With r2SCAN+rVV10, we obtain for the etch step (*Si)GeBr3 + HF(g) + H2O(g) → *SiH + GeBr3F(g) + H2O(g) (HF breaking the last Ge-Si back bond, with H2O as the proton's relay) on Si(111), with one H on each top Si atom (1.15 nm² cell) (remark: its k-points omit Γ, so the gap may be too wide) a highest occupied level of the slab (before the step, relative to vacuum) of -5.66 eV, a lowest unoccupied level of the slab (before the step, relative to vacuum) of -4.23 eV and a highest occupied level of the slab (after the step, with any gaseous product gone, relative to vacuum) of -5.05 eV.
Calculations on the reaction Ta(CO)4* → Ta(CO)3* + CO* on Si-terminated TaSi2(10-12) with harmonic transition-state theory on RPBE//rev-vdW-DF2 (remark: the surface itself rearranges; the barrier may be too low, as DFT didn't follow the whole path) yield a log10 of the forward rate constant in s⁻¹ (200 °C) of 13.0, a log10 of the forward rate constant in s⁻¹ (300 °C) of 13.1 and a log10 of the forward rate constant in s⁻¹ (400 °C) of 13.1.
With vdW-DF2, we obtain for Me3Al on the unpassivated TiC(100) surface (coverage 0.82 per nm², intact) a shortest bond from adsorbate Al to surface C of 2.14 Å.
Calculations on the gas-phase dissociation Ni(EtCp)(OH)⁺ → Ni(OH) + EtCp⁺ with ωB97M-V//ωB97X-D3(BJ) (remark: not checked against measurements; spin-contaminated; a ground state's spin is unsure) yield a dissociation energy at 0 K of 3.53 eV.
Calculations on a C interstitial defect in β-silicon nitride (charge +3, Cs symmetry, local vibrational mode: the 3rd highest of 3, in a phonon gap) with r2SCAN (remark: may lie within the host's longitudinal optical band) yield a share of the mode's kinetic energy (on an N 1.44 Å from the defect's C, the higher in share of 2 such) of 0.23, a share of the mode's kinetic energy (on an N 1.44 Å from the defect's C, the lower in share of 2 such) of 0.21, a share of the mode's kinetic energy (on the defect's C) of 0.12, a share of the mode's kinetic energy (on an N 1.42 Å from the defect's C) of 0.06, a share of the mode's kinetic energy (on a Si 2.18 Å from the defect's C, the higher in share of 2 such) of 0.03 and a share of the mode's kinetic energy (on a Si 2.18 Å from the defect's C, the lower in share of 2 such) of 0.02.
With HSE06 on r2SCAN geometries, we obtain for an O atom (bonded to 1 In and 2 Ga at 1.81 to 2.14 Å) in low-density a-InGaZnO₄ (ρ = 5.24 g/cm³) (defect-free, quenched sample 2) (remark: such values missed their lab check; a learned potential made the glass) a quadrupole coupling C_Q of ¹⁷O of 5.42 MHz.
With PBEsol on r2SCAN+rVV10 geometries, we obtain for a short-circuited TiN(111)/Hf₀.₅Zr₀.₅O₂(001)/TiN(111) capacitor with a polar Pca2_1 film and Ti-terminated electrodes (8 cation planes thick, ordered alloy, rock-salt TiN strained to fit the film, abrupt single-domain model, polarization counted from cubic fluorite, polarized from bottom to top, with one O vacancy between cation planes 7 and 8 from the bottom, on a site that is threefold in the bulk, one per 79 Å², neutral cell) (remark: not checked against measurements; the film became distorted at an interface) a vacancy formation energy (relative to O2 at 0 K, uncorrected) of 5.54 eV.
Calculations on the reaction O-H* + hexyne → O-(hexyne·H)* (hexyne = 3-hexyne) on amorphous Al2O3 with 7.2 OH per nm² (1.11 nm² cell) with ωB97M-V//r2SCAN+rVV10 (remark: r2SCAN+rVV10 missed its lab check on barriers; a lower path may exist; one patch of a glass that a learned potential made; the slab has a lower form) yield a transition-state energy (relative to the separated reactants) of 1.29 eV.
With LAK on r2SCAN geometries, we obtain for a Ga atom (neighbours O at 1.79, 1.79 and 1.83 Å; nearest metal Ga at 2.73 Å; 1.98 Å from the defect) at an O vacancy holding one H (charge 0; as H on metal; the missing O was bonded to 2 Ga and 1 Zn; nearest metals Ga at 1.8 Å, Ga at 2.0 Å, Zn at 2.4 Å, Ga at 3.1 Å and Ga at 3.1 Å) in amorphous gallium zinc oxide with an atomic Ga:Zn ratio of 5:1 (remark: not checked against measurements; a learned potential made the glass; the isotropic part lacks core polarization; this form is never the stable one in HSE06) an isotropic ⁶⁹Ga hyperfine coupling of 495 MHz, a principal ⁶⁹Ga hyperfine value (smallest in size) of 433 MHz, a principal ⁶⁹Ga hyperfine value (middle in size) of 436 MHz and a principal ⁶⁹Ga hyperfine value (largest in size) of 617 MHz.
With transition-state theory on r2SCAN+rVV10, we obtain for the reaction [C5H4N]* + MoO2Cl2 → Cl* + [C5H4N]MoO2Cl* at a full inhibitor layer of pyridine (bound by pyridine → C5H4N* + ½ H2; 4.5 per nm²) on clean TiN(100) (1.78 nm² cell, gas at 10 Pa) (remark: not checked against measurements; from a constrained structure, not a true saddle; the adsorbed precursor is ionized, so this holds only at about one per cell; the top may be a constrained point on the way into the layer; with estimated vibrations) a log10 of the prefactor of the reaction from the adsorbed state in s⁻¹ (400 °C) of 11.6 and a log10 of the rate constant of the reaction from the adsorbed state in s⁻¹ (400 °C) of -4.2.
Calculations on gaseous HfCl3(NEtMe)⁺ (doublet, cation of: trichloro(ethylmethylamido)hafnium) with ωB97X-D3(BJ) yield a Hf-Cl distance (center to ligand) of 2.291 Å, a Hf-N distance of 2.216 Å, a smallest Cl-Hf-Cl angle of 111 degrees, a largest Cl-Hf-Cl angle of 116 degrees, a smallest Cl-Hf-N angle of 102 degrees and a largest Cl-Hf-N angle of 110 degrees.
Calculations on an O atom (bonded to 2 In and 1 Zn at 1.99 to 2.09 Å) in amorphous mixed oxide of indium, gallium and zinc in the atomic proportions 5:1:3 (defect-free, quenched sample 1) with r2SCAN (remark: such values missed their lab check; a learned potential made the glass) yield a quadrupole coupling C_Q of ¹⁷O of 4.25 MHz and a field-gradient asymmetry η of 0.68.
Calculations on the reaction Mo(MeCp)(CO)2(NO) → O* + C8H7MoNO2* (Mo(MeCp)(CO)2(NO) = dicarbonyl(methylcyclopentadienyl)(nitrosyl)molybdenum) at a full inhibitor layer of butanethiol (bound by BuSH → C4H9S* + ½ H2; 5.9 per nm²), less one molecule per cell, on clean molybdenum (110) surface (1.54 nm² cell) with optB88-vdW//r2SCAN+rVV10 (remark: not checked against measurements; the inhibitors move aside, over an unknown barrier) yield a reaction energy (from the separated reactants to the adsorbed products) of -4.03 eV.
With rev-vdW-DF2, we obtain for cyclo[CH(SiI₂)CHCHCHCH](ads) → Cp(ads) + SiI₂(ads) on the Si-terminated (111) surface of C54-TiSi₂ a Si-C distance in the transition state (breaking bond) of 2.52 Å, a magnitude of the transition state's imaginary frequency (rigid slab) of 144 cm-1, a net Bader charge on the adsorbate in the transition state of -0.63 e and a zero-point correction to the forward barrier of -0.03 eV.
Calculations on N at a subsurface interstitial site of Si-terminated tetragonal MoSi₂(112) (1.2 N atoms/nm², most stable site 2.15 to 4.3 Å deep) with BEEF-vdW on rescaled rev-vdW-DF2 geometries (remark: the same calculation in rev-vdW-DF2 missed its lab check on pure metals) yield an absorption energy (N taken from gaseous NH3 minus 3/2 H2, negative if exothermic) of 2.99 eV and an energy relative to N on the surface of 3.00 eV.
Calculations on a shorted capacitor of tetragonal (P4mm) KNbO3 (001) between IrO2-ended SrIrO3(001) electrodes (17 cation planes thick, ending in KO, cubic perovskite SrIrO3 strained to fit the film, abrupt single-domain model, at the interface that the polarization points away from) with r2SCAN+rVV10 (remark: not checked against measurements) yield an areal density of contacts from the film's O to the electrode's Ir of 6.3 per nm², a shortest length of contacts from the film's O to the electrode's Ir of 1.92 Å, a mean length of contacts from the film's O to the electrode's Ir of 1.92 Å, an areal density of contacts from the film's K to the electrode's O of 25.4 per nm², a shortest length of contacts from the film's K to the electrode's O of 2.92 Å and a mean length of contacts from the film's K to the electrode's O of 2.92 Å.